Calculated properties

formula & space group & case & functional & remark & result \\
\hline
dicobalt hexacarbonyl tert-butylacetylene adsorbed on α-cristobalite SiO2(101) with 4.9 single silanols per nm² & - & coverage 0.61 per nm², intact & r2SCAN+rVV10 & - & shortest hydrogen bond donated by surface O-H groups, H···O distance 2.23 Å; maximum change in Co–C bond length upon adsorption 0.012 Å \\
wurtzite Ga0.75Sc0.25N with Y on 12.5% of the cation sites & - & stress-free, one quasi-random Ga30Sc12Y6N48 cell & DFT-PBEsol & not checked against measurements & a lattice parameter 3.362 Å; lattice constant c 5.180 Å \\
fluorinated rutile SnO2(110), with 9.3 F per nm² & - & ligand transfer F* + BCl3 → Cl* + BFCl2, which hands Cl to a top Sn atom (originally bonded to 5 O and 1 F), 1.29 nm² cell & r2SCAN+rVV10 & its electronic state is in doubt; sensitive to the slab's thickness & interatomic Cl-Sn distance in the activated complex (bond made by the reaction) 3.07 Å; interatomic B-F distance in the activated complex (bond made by the reaction) 1.52 Å; B-Cl separation at the saddle point (bond broken in the reaction) 1.88 Å; F-Sn separation at the saddle point (bond broken in the reaction) 2.13 Å; lower bound on the barrier's imaginary frequency along the reaction coordinate at the transition state 85 cm^-1 \\
tetragonal zirconium orthosilicate & #141 & Na hopping between interstitial positions, path: the lowest for long-range travel along one line, charge +1 & DFT-HSE06 & not checked against measurements & E_m 0.15 eV; pressure derivative of the migration barrier, dE_m/dP 0.6 Å3; rate of change of the diffusion barrier with equibiaxial tensile strain in the (001) plane -25 meV/%; strain derivative of the migration barrier for uniaxial stress along [100] (tensile strain positive) -12 meV/% \\
breakdown of Si3H8 already adsorbed on Co/Si-terminated CoSi(100) into SiH3SiH2* and SiH3* & - & - & harmonic transition-state theory on optB88-vdW//rev-vdW-DF2 & the same calculation in rev-vdW-DF2 missed its lab check on barriers; it probably has a faster way to split & lg(k_rev/s⁻¹) at 300 °C, site-normalised, unit coverages 8.3; log10 of the reactive uptake coefficient per gas-surface collision at T = 300 °C 0.0 \\
the gas-phase reaction InH2(OiPr) → InH3 + Me2CO & - & - & PBE0-D3(BJ) & not checked against measurements & heat of reaction at 298 K (ΔH, negative if exothermic) 86.4 kJ/mol; reaction entropy at a temperature of 298 K and a pressure of 1 bar 151 J/(mol K) \\
Si3N4 on the polar faces of Al0.25Ga0.75N & - & N atom (bonded to 2 Si at 1.73 Å and 1 Ga at 1.91 Å; 3.7 Å from the defect's centre; 1.2 Å into the amorphous Si3N4 from the interface at the metal face (0001) of Al0.25Ga0.75N) at interstitial H (charge -1; 0.9 Å into the amorphous Si3N4 from the interface at the metal face (0001) of Al0.25Ga0.75N) in a stack & DFT-HSE06 & one small model of the interface; a bond of the stack has broken & ground-state IAO charge of N -1.08 e \\
polar orthorhombic HfO2 (space group Pca2_1) with 6.25% of the cations replaced by Nb and 3.12% of the anions replaced by N & - & 0 GPa, one Hf30Nb2O62N2 quasirandom supercell, lowest of the unconstrained ferroelectric switching paths found, 32 formula units & DFT-PBEsol & not checked against measurements & transition-state energy for polarization switching, relative to the initial polar state 59.9 meV per formula unit \\